Calculated properties

We ran PBEsol + Landauer transport on the Σ17 (334)[1-10] symmetric tilt grain boundary in bcc W (remark: the same calculation in r2SCAN missed its lab check) and found that its AR is 1.16 fΩ m², its average reflection probability R is 51.9 % and its conductance per area from the Landauer formula is 0.4459 ×10¹⁵ S/m².
We ran PBEsol + Landauer transport on the (41-54) boundary between twin-related grains of close-packed hexagonal Ru (remark: the same calculation in r2SCAN missed its lab check) and found that its AR is 0.623 fΩ m², its average reflection probability R is 49.9 % and its conductance per area from the Landauer formula is 0.8017 ×10¹⁵ S/m².
When the face-centred cubic Ir(111) / O / face-centred cubic Ir(111) stack with O at 3.5 × 10¹⁴ cm⁻² (aligned leads with parallel close-packed rows, layers given bottom to top) is calculated with PBEsol+SOC + Landauer transport (remark: the same calculation in r2SCAN missed its lab check on sharp joins of pure metals; an idealized interface), the AR is 0.298 fΩ m², the average reflection probability R is 35.1 % and the conductance per area from the Landauer formula is 1.175 ×10¹⁵ S/m².
When the (213) twin boundary of C11b-structured WSi₂ is calculated with PBEsol + Landauer transport (remark: the same calculation in r2SCAN missed its lab check on pure metals' clean boundaries; sensitive to the cell, as the crystal has few channels), the AR is 15.8 fΩ m², the average reflection probability R is 71.6 % and the conductance per area from the Landauer formula is 0.04534 ×10¹⁵ S/m².
We ran PBEsol + Landauer transport on the Σ17 (223)[1-10] symmetric tilt grain boundary in rock-salt HfN (remark: the same calculation in r2SCAN missed its lab check on pure metals' clean boundaries; a lower structure may exist) and found that its AR is 2.87 fΩ m², its average reflection probability R is 77.3 % and its conductance per area from the Landauer formula is 0.2691 ×10¹⁵ S/m².
We ran r2SCAN + Landauer transport on the asymmetric 21.8° grain boundary (1 -5 3)/(1 -17 5) (Σ21) in L12 Al3Sc (remark: this method missed its lab check on pure metals' clean boundaries) and found that its AR is 1.65 fΩ m², its 1 − T̄ for electrons incident from the (1 -5 3) grain (T̄ = mean transmission probability) is 48.2 %, its 1 − T̄ for electrons incident from the (1 -17 5) grain (T̄ = mean transmission probability) is 48.8 % and its conductance per area from the Landauer formula is 0.2945 ×10¹⁵ S/m².
We ran PBEsol + Landauer transport on the bcc Mo(110) / 7.1 S atoms per nm² / bcc Mo(110) junction (listed from the bottom up, close-packed rows parallel) (remark: the same calculation in r2SCAN missed its lab check on sharp joins of pure metals; an idealized interface) and found that its AR is 0.874 fΩ m², its average reflection probability R is 51.1 % and its conductance per area from the Landauer formula is 0.5843 ×10¹⁵ S/m².
We ran LAK + Landauer transport on the junction of two (111)-oriented face-centered cubic iridium crystals separated by 2 atomic planes of (110)-oriented body-centered cubic molybdenum (bottom-up layer order, 15:14:15 surface meshes in the common cell, largest strain 1.4%, in-plane misorientation of close-packed rows 11° between layers 1 and 2 and 11° between layers 2 and 3, crystal axes of the two leads aligned) (remark: the same calculation in r2SCAN missed its lab check on sharp joins of pure metals; an idealized interface; a layer is distorted or partly rebuilt; a lower structure may exist) and found that its AR is 1.69 fΩ m², its average reflection probability R is 75.8 % and its conductance per area from the Landauer formula is 0.4477 ×10¹⁵ S/m².
We ran PBEsol + Landauer transport on the face-centred cubic Rh(111) / H / face-centred cubic Rh(111) stack with H at 3.6 × 10¹⁴ cm⁻² (aligned leads with parallel close-packed rows, layers given bottom to top) (remark: the same calculation in r2SCAN missed its lab check on sharp joins of pure metals; an idealized interface) and found that its AR is 0.0232 fΩ m², its average reflection probability R is 4.87 % and its conductance per area from the Landauer formula is 2.093 ×10¹⁵ S/m².
We ran LAK + Landauer transport on the Σ73 (830)[001] symmetric tilt grain boundary in fcc Al (remark: the same calculation in r2SCAN missed its lab check) and found that its AR is 0.356 fΩ m², its average reflection probability R is 33.2 % and its conductance per area from the Landauer formula is 0.9345 ×10¹⁵ S/m².
We ran r2SCAN + Landauer transport on the Σ13 (510)[001] symmetric tilt grain boundary in fluorite NiSi2 (remark: this method missed its lab check on pure metals' clean boundaries; a lower structure may exist; may not be converged) and found that its AR is 3.75 fΩ m², its average reflection probability R is 66.0 % and its conductance per area from the Landauer formula is 0.1758 ×10¹⁵ S/m².
We ran PBEsol + Landauer transport on the Si-terminated fluorite CoSi2(111) / 3.3 O atoms per nm² / Si-terminated fluorite CoSi2(111) junction (listed from the bottom up, close-packed rows parallel, the two leads aligned) (remark: the same calculation in r2SCAN missed its lab check on sharp joins of pure metals; an idealized interface; may not be converged; a lower structure may exist) and found that its AR is 1.56 fΩ m², its average reflection probability R is 56.7 % and its conductance per area from the Landauer formula is 0.3624 ×10¹⁵ S/m².
When the non-symmetric 90° GB on (-7 -4 5)_1/(1 -2 1)_2 in the θ phase of CuAl₂ is calculated with PBEsol + Landauer transport (remark: the same calculation in r2SCAN missed its lab check on pure metals' clean boundaries), the AR is 0.781 fΩ m², the 1 − T̄ for electrons incident from the (-7 -4 5) grain (T̄ = mean transmission probability) is 44.1 %, the 1 − T̄ for electrons incident from the (1 -2 1) grain (T̄ = mean transmission probability) is 43.1 % and the conductance per area from the Landauer formula is 0.5582 ×10¹⁵ S/m².
We ran PBEsol + Landauer transport on the junction of two (111)-oriented face-centered cubic rhodium crystals separated by 7 atomic planes of (110)-oriented body-centered cubic tantalum (bottom-up layer order, 11:9:11 surface meshes in the common cell, largest strain 0.4%, in-plane misorientation of close-packed rows 5° between layers 1 and 2 and 5° between layers 2 and 3, crystal axes of the two leads aligned) (remark: the same calculation in r2SCAN missed its lab check on sharp joins of pure metals; an idealized interface) and found that its AR is 1.46 fΩ m², its average reflection probability R is 76.2 % and its conductance per area from the Landauer formula is 0.5231 ×10¹⁵ S/m².
We ran LAK + Landauer transport on the D022 Al3Nb(112) / 7 atomic planes of Ta-terminated rock-salt TaN(111) / D022 Al3Nb(112) junction (bottom-up layer order, 3:10:3 surface meshes in the common cell, largest strain 1.4%, in-plane misorientation of close-packed rows 28° between layers 1 and 2 and 28° between layers 2 and 3, crystal axes of the two leads aligned) (remark: the same calculation in r2SCAN missed its lab check on sharp joins of pure metals; an idealized interface; sensitive to the cell, as the crystal has few channels; a lower structure may exist) and found that its AR is 19.6 fΩ m², its average reflection probability R is 65.0 % and its conductance per area from the Landauer formula is 0.03323 ×10¹⁵ S/m².
We ran PBEsol + Landauer transport on the asymmetric 61.9° grain boundary (1 -5 5)/(-7 -1 1) (Σ17) in fluorite AuAl2 (remark: the same calculation in r2SCAN missed its lab check on pure metals' clean boundaries) and found that its AR is 1.23 fΩ m², its 1 − T̄ for electrons incident from the (1 -5 5) grain (T̄ = mean transmission probability) is 47.1 %, its 1 − T̄ for electrons incident from the (-7 -1 1) grain (T̄ = mean transmission probability) is 48.2 % and its conductance per area from the Landauer formula is 0.3874 ×10¹⁵ S/m².
When the asymmetric 54.0° grain boundary (-2 -11 8)/(-4 -1 2) (Σ63) in CsCl-type RuAl is calculated with PBEsol + Landauer transport (remark: the same calculation in r2SCAN missed its lab check on pure metals' clean boundaries; a lower structure may exist; a form of nearly equal energy has another resistance), the AR is 1.51 fΩ m², the 1 − T̄ for electrons incident from the (-2 -11 8) grain (T̄ = mean transmission probability) is 67.4 %, the 1 − T̄ for electrons incident from the (-4 -1 2) grain (T̄ = mean transmission probability) is 67.0 % and the conductance per area from the Landauer formula is 0.4455 ×10¹⁵ S/m².
We ran LAK + Landauer transport on the Σ3 [1-10] (771)/(113) asymmetric tilt boundary in fcc copper (remark: the same calculation in r2SCAN missed its lab check) and found that its AR is 0.100 fΩ m², its 1 − T̄ for electrons incident from the (771) grain (T̄ = mean transmission probability) is 11.7 %, its 1 − T̄ for electrons incident from the (113) grain (T̄ = mean transmission probability) is 8.96 % and its conductance per area from the Landauer formula is 1.031 ×10¹⁵ S/m².
When the Σ3 (44-5)/(-2-27)[1-10] asymmetric tilt grain boundary in CsCl-type NiAl is calculated with PBEsol + Landauer transport (remark: the same calculation in r2SCAN missed its lab check on pure metals' clean boundaries), the AR is 0.413 fΩ m², the 1 − T̄ for electrons incident from the (44-5) grain (T̄ = mean transmission probability) is 32.3 %, the 1 − T̄ for electrons incident from the (-2-27) grain (T̄ = mean transmission probability) is 28.1 % and the conductance per area from the Landauer formula is 0.7306 ×10¹⁵ S/m².
We ran r2SCAN + Landauer transport on the bcc Mo(110) / Y-terminated CrB-type YSi(010) junction (bottom layer named first, 14:6 surface-cell coincidence, residual strain ≤ 1.2%, close-packed rows at 6° to those of the preceding crystal) (remark: this method missed its lab check on sharp joins of pure metals; an idealized interface) and found that its AR is 3.76 fΩ m², its mean probability of electron backscattering into the lower Mo for incidence from that side is 85.5 %, its averaged electron reflection probability from the overlying YSi side is 40.5 % and its conductance per area from the Landauer formula is 0.1673 ×10¹⁵ S/m².
When the 90° asymmetrical (1 0 -3)/(-5 3 6) grain boundary of Ru₂Al₃ (Os₂Al₃ structure) is calculated with LAK + Landauer transport (remark: the same calculation in r2SCAN missed its lab check on pure metals' clean boundaries), the AR is 3.04 fΩ m², the 1 − T̄ for electrons incident from the (1 0 -3) grain (T̄ = mean transmission probability) is 55.8 %, the 1 − T̄ for electrons incident from the (-5 3 6) grain (T̄ = mean transmission probability) is 61.7 % and the conductance per area from the Landauer formula is 0.1933 ×10¹⁵ S/m².
We ran r2SCAN + Landauer transport on the Σ13 (510)[001] symmetric tilt grain boundary in C11b MoSi2 (remark: this method missed its lab check on pure metals' clean boundaries; sensitive to the cell, as the crystal has few channels; may not be converged) and found that its AR is 9.71 fΩ m², its average reflection probability R is 51.6 % and its conductance per area from the Landauer formula is 0.05316 ×10¹⁵ S/m².
We ran r2SCAN + Landauer transport on the Σ19 (331)[1-10] symmetric tilt grain boundary in CsCl-type RhAl (remark: this method missed its lab check on pure metals' clean boundaries) and found that its AR is 3.81 fΩ m², its average reflection probability R is 61.4 % and its conductance per area from the Landauer formula is 0.1614 ×10¹⁵ S/m².